DFT results

rhombohedral calcium platinum tungsten oxide (CaPtW3O12) (space group R-3, rhombohedral); DFT-HSE06; calculated band gap 3.76 eV
monoclinic Al2AsSe5 (space group P2_1/c, monoclinic), nonmagnetic calculation; r2SCAN+rVV10; energy of formation -0.61 eV per atom
AlO(NO3) (space group Pnma); DFT-r2SCAN; energy of formation -1.43 eV per atom
orthorhombic nickel aluminum oxide (NiAl3O5) (space group Pmmm, orthorhombic); r2SCAN+U; largest atomic moment 0.97 μB; magnetisation 0.00 T; lead of parallel spins over the best other order -7 meV per magnetic atom